DFT results

We ran DFT (r2SCAN) on AuCu4Y in F-43m and found that its formation energy is -0.3 eV per atom.
When Ca2BiGaO6 in P21/c is calculated with DFT (r2SCAN), the formation energy is -2.2 eV per atom.
We ran DFT (r2SCAN) on Al7Ga2Y3 in Cmmm and found that its formation energy is -0.4 eV per atom.
When NaSn2(AsO4)3 in R-3c is calculated with DFT (r2SCAN), the formation energy is -1.6 eV per atom.
We ran r²SCAN+U+rVV10 on Cu2NaTeCl8 in P-1 and found that its formation energy is -0.9 eV per atom.
We ran DFT (r2SCAN) on RuPtLi4O6 in C2 and found that its formation energy is -1.6 eV per atom.
When V2SnSrO8 in P-3m1 is calculated with DFT (r2SCAN), the formation energy is -2.6 eV per atom.
When Nb4Ta5Zr in P4/mmm is calculated with DFT (r2SCAN), the formation energy is 0.0 eV per atom.
We ran DFT (r2SCAN) on Ni5Co2Cr in Pbam and found that its formation energy is 0.1 eV per atom.
We ran DFT (r2SCAN) on AgNb4O13As in Cmcm and found that its formation energy is -2.4 eV per atom.
We ran DFT (r2SCAN) on LiNdP4O12 in C2/c and found that its formation energy is -2.7 eV per atom.
When MnLiRb2Cl5 in Cmc2_1 is calculated with r²SCAN+U+rVV10, the formation energy is -2.0 eV per atom.
We ran DFT (r2SCAN) on AuRhSr2 in Amm2 and found that its formation energy is -0.5 eV per atom.
We ran DFT (r2SCAN) on Au6CuPt2 in C2/m and found that its formation energy is 0.0 eV per atom.
When GaNiHfLi in F-43m is calculated with DFT (r2SCAN), the formation energy is -0.5 eV per atom.
When Ga9Pt2Tb3 in Immm is calculated with DFT (r2SCAN), the formation energy is -0.8 eV per atom.
When AlDy2 in Pnma is calculated with DFT (r2SCAN), the formation energy is -0.3 eV per atom.
We ran DFT (r2SCAN) on Ru18Co2Ti9B8 in P4/mbm and found that its formation energy is -0.6 eV per atom.
When Zn23Y6C in Fm-3m is calculated with DFT (r2SCAN), the formation energy is -0.4 eV per atom.
We ran DFT (r2SCAN) on Sn2GaMg4 in P1 and found that its formation energy is -0.1 eV per atom.
We ran DFT (r2SCAN) on Fe6ZrGe4 in R-3m and found that its formation energy is -0.2 eV per atom.
When WTe3O12 in P2 is calculated with DFT (r2SCAN), the formation energy is -1.2 eV per atom.
We ran DFT (r2SCAN) on AgGdS2 in P4_12_12 and found that its formation energy is -1.5 eV per atom.
When MnNbOF5·4H2O in P2_1 is calculated with r²SCAN+U+rVV10, the formation energy is -1.9 eV per atom.
We ran DFT (r2SCAN) on PdRuLiSi in F-43m and found that its formation energy is -0.6 eV per atom.
We ran DFT (r2SCAN) on SnPdSc2 in P2_1/m and found that its formation energy is -0.8 eV per atom.
We ran DFT (r2SCAN) on SnInTi4C2 in P-6m2 and found that its formation energy is -0.8 eV per atom.
When UNd2Rb2S6 in C2/m is calculated with r²SCAN+rVV10, the formation energy is -2.0 eV per atom.
When VCr2AlO6 in R3 is calculated with r²SCAN+U, the formation energy is -2.6 eV per atom.
When CuKIF in P3m1 is calculated with r²SCAN+rVV10, the formation energy is -1.5 eV per atom.
We ran r²SCAN+rVV10 on Sr3NaCl7 in Cmcm and found that its formation energy is -2.7 eV per atom.
When InHg2CsCl4 in P1 is calculated with r²SCAN+rVV10, the formation energy is -1.2 eV per atom.